hybrid DFT (HSE06) predicts that a (010)-oriented surface of ZnCu2SiSSe3 (Cm) (3.8 Å film) has an IP of 6.11 eV.

DFT-LDA predicts that a (001)-oriented surface of Ca2SrTe3 (Immm) (13.6 Å film) has an IP of 4.55 eV.

DFT (PBEsol) predicts that a (100)-oriented surface of Mg3S2Se (Immm) (7.4 Å film) has an IP of 5.19 eV.

optPBE-vdW gives the (110) surface of Ga2SiSe (I-42d) (4.0 Å film) an IP of 5.43 eV.

rVV10 predicts that a sheet of MgV2O2F8 (C2/m) (2 layers) has an IP of 9.84 eV.

hybrid DFT (HSE06) gives the (101) surface of BeCu2I4 (I-42m) (10.5 Å film) an IP of 6.24 eV.

DFT (r2SCAN) predicts that the (100) surface of Pb2SeTe (Pmn21) (11.4 Å film) has an IP of 4.75 eV.

SOGGA gives a (100)-oriented surface of SnGe (P21) (12.6 Å film, hydrogen-capped) an IP of 4.67 eV.

optPBE-vdW gives the (11-20) surface of YScCu2O4 (P-3m1) (6.7 Å film) an IP of 4.42 eV.

r2SCAN+SOC predicts that a (100)-oriented surface of ZrHfN2O (I4mm) (4.0 Å film) has an IP of 5.15 eV.

MS0 gives a (100)-oriented surface of GaIn4As5 (I-4) (9.5 Å film) an IP of 4.71 eV.

HISS gives a (110)-oriented surface of Cu2SiS3 (Cmc21) (16.3 Å film) an IP of 6.42 eV.